Calculated properties

## LaMnPd (Pnma)
DFT-PBE results
calculated gap between filled and empty bands at the mesh's k-points, which can be wider than the band gap (0 if under 0.1 eV): 0.00 eV

## Ni2AgSn2 (I41/amd)
DFT-PBE results
calculated gap between filled and empty bands at the mesh's k-points, which can be wider than the band gap (0 if under 0.1 eV): 0.00 eV

## Eu2LuTaO6 (Fm-3m)
PBE+U results
calculated gap between filled and empty bands at the mesh's k-points, which can be wider than the band gap (0 if under 0.1 eV): 2.19 eV

## K2CoAs2 (Cmcm)
DFT-PBE results
calculated gap between filled and empty bands at the mesh's k-points, which can be wider than the band gap (0 if under 0.1 eV): 0.00 eV

## Mn3IrSi (P212121)
DFT-PBE results
calculated gap between filled and empty bands at the mesh's k-points, which can be wider than the band gap (0 if under 0.1 eV): 0.00 eV

## ordered BaFe2P1.5Sb0.5 (Amm2)
DFT-PBE results
calculated gap between filled and empty bands at the mesh's k-points, which can be wider than the band gap (0 if under 0.1 eV): 0.00 eV

## CaV3O6 (R3m)
PBE+U results
calculated gap between filled and empty bands at the mesh's k-points, which can be wider than the band gap (0 if under 0.1 eV): 0.00 eV

## Lu2FeAs2 (Cmc21)
DFT-PBE results
calculated gap between filled and empty bands at the mesh's k-points, which can be wider than the band gap (0 if under 0.1 eV): 0.00 eV